First-principles data

r2SCANh predicts that normal spinel Al2MgO4 has a theoretical E_gap of 7.16 eV.